crystal  symmetry  case  method  remark  result
hexagonal Co  P6$_{3}$/mmc  cleavage through a sheet of interstitial C in the (0001) plane, carbon sheet concentration 4.78/nm², equivalent to 1 in every 4 primitive planar cells, neutral supercell, split at an interlayer distance of 1.98 Å  GGA-PBEsol  -  largest atomic magnetic moment (at a rigid opening of 0.25 Å) 1.77 μB; largest atomic magnetic moment (at a rigid opening of 0.45 Å) 1.79 μB; largest atomic magnetic moment (at a rigid opening of 0.53 Å) 1.80 μB; largest atomic magnetic moment (at a rigid opening of 0.65 Å) 1.81 μB; largest atomic magnetic moment (at a rigid opening of 0.9 Å) 1.82 μB; largest atomic magnetic moment (at a rigid opening of 1.4 Å) 1.85 μB
cubic Rh  Fm-3m  free-standing 0.66 nm thick (111) film, 3-atomic-layer slab, ordered N adsorption on the top side at a coverage of 8 × 10¹⁴ atoms/cm²  RPBE on rescaled r2SCAN geometries  functionals differ widely on its moments  largest atomic magnetic moment 0.00 μB
hexagonal Os  P6$_{3}$/mmc  free-standing 3.09 nm thick (10-10) film, 26 atomic layers thick, outermost Os layer on each side 0.79 Å from the subsurface layer before relaxation  RPBE on rescaled r2SCAN geometries  functionals differ widely on its moments  largest atomic magnetic moment 0.15 μB; lowest atomic magnetic moment (negative if opposed to the largest) -0.01 μB; net sum of the atomic magnetic moments (per 26-atom cell) 0.30 μB
hexagonal Ru  P6$_{3}$/mmc  free-standing 1.51 nm diameter [2-1-10] nanowire, 36-atom repeat unit  RPBE on rescaled r2SCAN geometries  functionals differ widely on its moments; its moments gain little, and may vanish with more k-points  largest atomic magnetic moment 0.00 μB